rutile-type silica
functional: GGA-PBE
ΔE relative to I4̄2d: 196.0 meV atom⁻¹